{"formula": "Mg at the (10-13)[1-210] symmetric tilt grain boundary in hcp Ru", "case": "one solute atom per 0.67 nm²", "xc": "r2SCAN meta-GGA", "remark": "not checked against measurements; the host has moments that may be an artifact", "free-surface segregation energy, ΔE_seg^FS, relative to substitutional solute in bulk Ru, for the lowest-energy site on either fracture surface (negative = segregation favored) [eV]": -2.13}